According to hybrid DFT (HSE06), H_i near a-SiO<sub>2</sub> on β-Ga<sub>2</sub>O<sub>3</sub>(-201) (5.2 Å into the β-Ga2O3 from interface 1, bonded to 1 O at charge +1, bonded to 1 Ga at charge -1) (remark: one site in one model; shallow levels aren't counted; its depth differs with its charge) has a stable charge with the Fermi level at the VBM of β-Ga2O3 of 1 e and a stable charge with the Fermi level at the CBM of β-Ga2O3 of -1 e.